Computed values

## C28H22Cl2CuN6O2S2 (space group P-1)
r2SCAN+rVV10 results
N 2p orbital occupancy per atom: 3.4
band center ε_2p − E_VBM of occupied N states: -5.11 eV
H 1s orbital occupancy per atom: 0.7
band center ε_1s − E_VBM of occupied H states: -5.95 eV
S 3p orbital occupancy per atom: 3.6
band center ε_3p − E_VBM of occupied S states: -4.06 eV

## Ti5CSb3 (space group P63/mcm)
DFT (r2SCAN) results
Ti 3d orbital occupancy per atom: 3.1
EF-referenced center of mass of the occupied Ti 3d partial DOS: -2.20 eV
C 2p orbital occupancy per atom: 3.3
EF-referenced center of mass of the occupied C 2p partial DOS: -3.83 eV
Sb 5s orbital occupancy per atom: 1.5
EF-referenced center of mass of the occupied Sb 5s partial DOS: -10.74 eV

## orthorhombic AlPu3S6 (space group Cmc2_1)
DFT (r2SCAN) results
Al 3p orbital occupancy per atom: 1.6
Pu 6d orbital occupancy per atom: 1.9
Pu 5f orbital occupancy per atom: 5.3
band center ε_5f − E_VBM of occupied Pu states: -0.79 eV
S 3p orbital occupancy per atom: 4.6
band center ε_3p − E_VBM of occupied S states: -3.16 eV

## Y3Pt2AgIn3 (space group P-62m)
DFT (r2SCAN) results
Y 4d orbital occupancy per atom: 2.0
EF-referenced center of mass of the occupied Y 4d partial DOS: -2.47 eV
Pt 5d orbital occupancy per atom: 9.0
EF-referenced center of mass of the occupied Pt 5d partial DOS: -3.32 eV
Ag 4d orbital occupancy per atom: 9.7
EF-referenced center of mass of the occupied Ag 4d partial DOS: -5.56 eV

## rhombohedral CuMg4Pd2 (space group R-3m)
DFT (r2SCAN) results
Pd 4d orbital occupancy per atom: 9.7
EF-referenced center of mass of the occupied Pd 4d partial DOS: -3.29 eV
Cu 3d orbital occupancy per atom: 9.9
EF-referenced center of mass of the occupied Cu 3d partial DOS: -2.95 eV

## orthorhombic RuTaTe4 (space group Pmn2_1)
r2SCAN+rVV10 results
Te 5p orbital occupancy per atom: 4.1
EF-referenced center of mass of the occupied Te 5p partial DOS: -3.13 eV

## CaLaPtGe2 (space group C2/m)
DFT (r2SCAN) results
La 5d orbital occupancy per atom: 2.0
EF-referenced center of mass of the occupied La 5d partial DOS: -2.47 eV
La 4f orbital occupancy per atom: 0.2
EF-referenced center of mass of the occupied La 4f partial DOS: -1.71 eV
Pt 5d orbital occupancy per atom: 9.0
EF-referenced center of mass of the occupied Pt 5d partial DOS: -3.35 eV

## monoclinic C12H14AgN3O3S (space group Pc)
r2SCAN+rVV10 results
N 2p orbital occupancy per atom: 3.6
band center ε_2p − E_VBM of occupied N states: -5.62 eV
H 1s orbital occupancy per atom: 0.6
band center ε_1s − E_VBM of occupied H states: -6.18 eV
S 3p orbital occupancy per atom: 1.5
band center ε_3p − E_VBM of occupied S states: -7.22 eV

## Sc8Co2In (space group Imm2)
DFT (r2SCAN) results
In 5p orbital occupancy per atom: 3.0
EF-referenced center of mass of the occupied In 5p partial DOS: -2.23 eV

## monoclinic ordered Na1.5Li0.5PaS3 (space group C2/m)
DFT (r2SCAN) results
Pa 6d orbital occupancy per atom: 2.4
Pa 5f orbital occupancy per atom: 1.8
band center ε_5f − E_VBM of occupied Pa states: -1.26 eV
S 3p orbital occupancy per atom: 4.8
band center ε_3p − E_VBM of occupied S states: -3.46 eV

## monoclinic AsSi2Te3Y6 (space group C2/m)
r2SCAN+rVV10 results
Y 4d orbital occupancy per atom: 2.0
Si 3p orbital occupancy per atom: 3.3
EF-referenced center of mass of the occupied Si 3p partial DOS: -1.73 eV
As 4s orbital occupancy per atom: 1.5
EF-referenced center of mass of the occupied As 4s partial DOS: -11.13 eV
As 4p orbital occupancy per atom: 4.0

## tetragonal Ge2La2Y (space group P4/mbm)
DFT (r2SCAN) results
La 5d orbital occupancy per atom: 2.2
EF-referenced center of mass of the occupied La 5d partial DOS: -1.87 eV
La 4f orbital occupancy per atom: 0.2
EF-referenced center of mass of the occupied La 4f partial DOS: -1.05 eV
Y 4d orbital occupancy per atom: 1.8
EF-referenced center of mass of the occupied Y 4d partial DOS: -1.56 eV

## TiAsSe (space group Immm)
DFT (r2SCAN) results
Se 4p orbital occupancy per atom: 4.5
EF-referenced center of mass of the occupied Se 4p partial DOS: -3.26 eV

## Mn4Co11Ga5 (space group R-3m)
DFT (r2SCAN) results
Ga 4p orbital occupancy per atom: 2.8
EF-referenced center of mass of the occupied Ga 4p partial DOS: -3.83 eV

## BaAg2InGe (space group Imm2)
DFT (r2SCAN) results
Ba 5p orbital occupancy per atom: 6.0
EF-referenced center of mass of the occupied Ba 5p partial DOS: -13.84 eV
Ag 4d orbital occupancy per atom: 9.8
EF-referenced center of mass of the occupied Ag 4d partial DOS: -4.99 eV
In 5s orbital occupancy per atom: 1.4
EF-referenced center of mass of the occupied In 5s partial DOS: -5.45 eV

## tetragonal FeLiP (space group P4/nmm)
DFT (r2SCAN) results
Fe 3d orbital occupancy per atom: 6.8
EF-referenced center of mass of the occupied Fe 3d partial DOS: -2.80 eV
P 3p orbital occupancy per atom: 4.2
EF-referenced center of mass of the occupied P 3p partial DOS: -3.91 eV

## tetragonal Ga3La2PdPt4 (space group P-4m2)
DFT (r2SCAN) results
La 5d orbital occupancy per atom: 2.0
EF-referenced center of mass of the occupied La 5d partial DOS: -2.97 eV
La 4f orbital occupancy per atom: 0.2
EF-referenced center of mass of the occupied La 4f partial DOS: -2.24 eV
Pd 4d orbital occupancy per atom: 9.3
EF-referenced center of mass of the occupied Pd 4d partial DOS: -2.82 eV

## monoclinic Ba2Ir3O12Sb (space group C2)
DFT (r2SCAN) results
Sb 5p orbital occupancy per atom: 1.0
band center ε_5p − E_VBM of occupied Sb states: -5.68 eV
O 2p orbital occupancy per atom: 4.9
band center ε_2p − E_VBM of occupied O states: -3.70 eV

## triclinic Al4Ga7Zn (space group P-1)
DFT (r2SCAN) results
Zn 3d orbital occupancy per atom: 9.9
EF-referenced center of mass of the occupied Zn 3d partial DOS: -7.88 eV
Ga 4s orbital occupancy per atom: 1.2
EF-referenced center of mass of the occupied Ga 4s partial DOS: -5.54 eV
Ga 4p orbital occupancy per atom: 2.0
EF-referenced center of mass of the occupied Ga 4p partial DOS: -4.56 eV

## orthorhombic Cl9SU (space group P2_12_12_1)
r2SCAN+rVV10 results
U 6d orbital occupancy per atom: 2.5
U 5f orbital occupancy per atom: 2.7
band center ε_5f − E_VBM of occupied U states: -1.28 eV
S 3p orbital occupancy per atom: 2.6
band center ε_3p − E_VBM of occupied S states: -7.06 eV
Cl 3p orbital occupancy per atom: 5.1

## tetragonal HfSn2Zr2 (space group P4/mbm)
DFT (r2SCAN) results
Hf 5d orbital occupancy per atom: 3.0
EF-referenced center of mass of the occupied Hf 5d partial DOS: -1.38 eV
Zr 4d orbital occupancy per atom: 3.2
EF-referenced center of mass of the occupied Zr 4d partial DOS: -1.70 eV
Sn 5s orbital occupancy per atom: 1.3
EF-referenced center of mass of the occupied Sn 5s partial DOS: -8.09 eV

## triclinic C20H40Ag2N2O6S8 (space group P-1)
r2SCAN+rVV10 results
N 2p orbital occupancy per atom: 1.8
band center ε_2p − E_VBM of occupied N states: -8.37 eV
H 1s orbital occupancy per atom: 0.7
band center ε_1s − E_VBM of occupied H states: -5.99 eV
S 3p orbital occupancy per atom: 4.0
band center ε_3p − E_VBM of occupied S states: -3.28 eV

## orthorhombic Ta14TiW (space group Cmmm)
DFT (r2SCAN) results
Ti 3d orbital occupancy per atom: 2.8
EF-referenced center of mass of the occupied Ti 3d partial DOS: -1.33 eV
Ta 5d orbital occupancy per atom: 4.0
EF-referenced center of mass of the occupied Ta 5d partial DOS: -1.76 eV
W 5d orbital occupancy per atom: 5.1
EF-referenced center of mass of the occupied W 5d partial DOS: -1.93 eV

## Na4Al3Ge3O12Cl (space group P-43n)
DFT (r2SCAN) results
Al 3p orbital occupancy per atom: 0.7
band center ε_3p − E_VBM of occupied Al states: -2.56 eV
Ge 4s orbital occupancy per atom: 0.5
band center ε_4s − E_VBM of occupied Ge states: -6.54 eV
Ge 4p orbital occupancy per atom: 1.0
band center ε_4p − E_VBM of occupied Ge states: -3.38 eV